First-principles data

β-Si3N4(10-10) with 4.5 surface NH2 and 4.5 surface NH species per square nanometre, reaction N-H* + SiMe3(NMe2) → N-SiMe3* + HNMe2 (first ligand exchange), surface supercell of 1.32 nm² | r2SCAN+rVV10 | product-state bond length of the newly formed Si–N bond 1.75 angstrom